DFT results

Ti2VMo2 in R-3m by PBEsol → DOS near E$_{F}$ (about ±0.2 eV) 1.276 states/eV per atom, G$_{H}$ 53.32 GPa, E$_{Hill}$ 145.9 GPa, C$_{11}$ 249.4 GPa, C$_{12}$ 155.4 GPa, C$_{13}$ 142.0 GPa
monoclinic Rb$_{4}$Hg$_{2}$O (110) surface in C2/m, thickness t = 4.1 Å by HSE06 → DOS near E$_{F}$ (about ±0.2 eV) 0.555 states/eV per atom